Calculated properties

| Formula | Case | Theory | Remark | Result |
|---|---|---|---|---|
| am-InGaZnO4 | O atom (bonded to 2 In and 2 Zn; 3.04 Å from the defect) at interstitial H (charge -1; as a hydroxyl; nearest metals Zn at 2.2 Å, Ga at 2.2 Å, Ga at 2.6 Å, Zn at 2.8 Å and In at 3.1 Å) | HSE06 on r²SCAN geometries | such values missed their lab check; a learned potential made the glass; metals trap two of the electrons, and in HSE06 such forms are almost never as stable as charge +1; includes a lasting rearrangement of the glass | quadrupole coupling C_Q of ¹⁷O 1.69 MHz |
| amorphous In-Ga-Zn oxide (In:Ga:Zn = 3:1:1) | O atom (bonded to 3 In and 1 Zn at 2.09 to 2.23 Å), defect-free, quenched sample 4 | r²SCAN with semicore states | such values missed their lab check; a learned potential made the glass | quadrupole coupling C_Q of ¹⁷O 3.81 MHz |
| amorphous ternary oxide containing indium and gallium in a mole ratio of 3 to 1 | O atom (bonded to 4 In; 3.71 Å from the defect) at an O vacancy holding one H (charge +1; as H on metal; the missing O was bonded to 3 In and 1 Ga; nearest metals Ga at 1.7 Å, In at 2.2 Å, In at 2.5 Å, Ga at 3.3 Å and In at 3.4 Å) | r2SCAN | such values missed their lab check; a learned potential made the glass | quadrupole coupling C_Q of ¹⁷O -2.51 MHz; field-gradient asymmetry η 0.45 |
| amorphous oxide with a metal composition of In:Ga:Zn = 4:2:3 | O atom (bonded to 1 In, 1 Ga and 1 Zn; 2.75 Å from the defect) at an O vacancy (charge +2; the missing O was bonded to 2 In, 1 Ga and 1 Zn; nearest metals Zn at 2.0 Å, In at 2.3 Å, In at 2.4 Å, Ga at 2.5 Å and Ga at 2.7 Å) | r2SCAN | such values missed their lab check; a learned potential made the glass | quadrupole coupling C_Q of ¹⁷O 4.85 MHz; field-gradient asymmetry η 0.05 |
| amorphous oxide with a metal composition of In:Ga:Zn = 1:3:6 | O atom (bonded to 1 Ga and 3 Zn at 1.87 to 2.25 Å), quenched structure 2, no defects | HSE06 on r²SCAN geometries | such values missed their lab check; a learned potential made the glass | quadrupole coupling C_Q of ¹⁷O 3.59 MHz |
| amorphous In2O3 | O atom (bonded to 4 In; 2.76 Å from the defect) at an O vacancy holding one H (charge +1; as H on metal; the missing O was bonded to 3 In; nearest metals In at 2.0 Å, In at 2.2 Å, In at 2.5 Å, In at 3.2 Å and In at 3.7 Å) | HSE06 on r²SCAN geometries | such values missed their lab check; a learned potential made the glass | quadrupole coupling C_Q of ¹⁷O -3.64 MHz |
| amorphous oxide with a metal composition of In:Ga:Zn = 2:1:2 | O atom (bonded to 1 In and 2 Ga; 2.93 Å from the defect) at an O vacancy holding two H (charge +2; as one H on metal and a hydroxyl; the missing O was bonded to 2 In and 2 Zn; nearest metals In at 2.2 Å, In at 2.6 Å, Zn at 2.7 Å, Zn at 3.0 Å and In at 3.8 Å) | HSE06 on r²SCAN geometries | such values missed their lab check; a learned potential made the glass; the structure isn't a minimum in HSE06 | quadrupole coupling C_Q of ¹⁷O 3.32 MHz |
| amorphous oxide with a metal composition of In:Ga:Zn = 2:1:1 | O atom (bonded to 1 In, 1 Ga and 2 Zn; 2.81 Å from the defect) at interstitial H (charge -1; as H on metal; nearest metals In at 1.8 Å, Ga at 2.6 Å, Zn at 2.7 Å, Zn at 2.7 Å and In at 2.7 Å) | LAK on r²SCAN geometries | such values missed their lab check; a learned potential made the glass; usually not the lowest form at this charge; includes a lasting rearrangement of the glass | quadrupole coupling C_Q of ¹⁷O 1.90 MHz |
| amorphous ternary oxide containing indium and gallium in a mole ratio of 1 to 5 | O atom (bonded to 2 In and 2 Ga at 1.87 to 2.57 Å), quenched structure 2, no defects | r²SCAN with semicore states | such values missed their lab check; a learned potential made the glass | quadrupole coupling C_Q of ¹⁷O 3.39 MHz |
| amorphous ternary oxide containing indium and gallium in a mole ratio of 1 to 1 | O atom (bonded to 2 In and 1 Ga at 1.86 to 2.18 Å), quenched structure 3, no defects | r2SCAN | such values missed their lab check; a learned potential made the glass | quadrupole coupling C_Q of ¹⁷O 6.00 MHz; field-gradient asymmetry η 0.42 |
| amorphous ternary oxide containing indium and gallium in a mole ratio of 1 to 2 | O atom (bonded to 2 In and 2 Ga; 2.43 Å from the defect) at an O vacancy (charge +2; the missing O was bonded to 1 In and 2 Ga; nearest metals In at 1.9 Å, Ga at 2.0 Å, Ga at 2.1 Å, In at 3.3 Å and In at 3.4 Å) | r2SCAN | such values missed their lab check; a learned potential made the glass; includes a lasting rearrangement of the glass | quadrupole coupling C_Q of ¹⁷O -1.40 MHz; field-gradient asymmetry η 0.59 |
| amorphous ternary oxide containing indium and zinc in a mole ratio of 1 to 3 | O atom (bonded to 2 In and 1 Zn; to 2 In and 2 Zn without the defect; 1.67 Å from the defect) at interstitial H (charge +1; as a hydroxyl; nearest metals Zn at 2.4 Å, Zn at 2.5 Å, Zn at 2.6 Å, In at 2.7 Å and Zn at 2.8 Å) | r2SCAN | such values missed their lab check; a learned potential made the glass; includes a lasting rearrangement of the glass | quadrupole coupling C_Q of ¹⁷O -3.20 MHz; field-gradient asymmetry η 0.57 |
| amorphous ternary oxide containing gallium and zinc in a mole ratio of 2 to 1 | O atom (bonded to 2 Ga and 1 Zn; 3.26 Å from the defect) at an O vacancy holding one H (charge +1; as H on metal; the missing O was bonded to 3 Ga; nearest metals Ga at 1.8 Å, Ga at 2.0 Å, Ga at 2.3 Å, Zn at 3.2 Å and Ga at 3.3 Å) | LAK on r²SCAN geometries | such values missed their lab check; a learned potential made the glass | quadrupole coupling C_Q of ¹⁷O 5.88 MHz |
| amorphous In-Ga-Zn oxide (In:Ga:Zn = 1:1:2) | O atom (bonded to 1 In, 1 Ga and 2 Zn at 1.98 to 2.17 Å), defect-free, quenched sample 2 | LAK on r²SCAN geometries | such values missed their lab check; a learned potential made the glass | quadrupole coupling C_Q of ¹⁷O 2.53 MHz |
| amorphous oxide with a metal composition of In:Ga:Zn = 1:3:2 | O atom (bonded to 1 In, 2 Ga and 1 Zn at 1.91 to 2.20 Å), quenched structure 5, no defects | r2SCAN | such values missed their lab check; a learned potential made the glass | quadrupole coupling C_Q of ¹⁷O 2.45 MHz; field-gradient asymmetry η 0.75 |
| amorphous oxide with a metal composition of In:Ga:Zn = 4:1:1 | O atom (bonded to 3 In; 2.88 Å from the defect) at interstitial H (charge -1; as a hydroxyl; nearest metals Zn at 2.5 Å, In at 2.8 Å, In at 2.8 Å, Ga at 3.0 Å and Ga at 3.1 Å) | HSE06 on r²SCAN geometries | such values missed their lab check; a learned potential made the glass; it may ionize in a larger cell; metals trap two of the electrons, and in HSE06 such forms are almost never as stable as charge +1 | quadrupole coupling C_Q of ¹⁷O 5.74 MHz |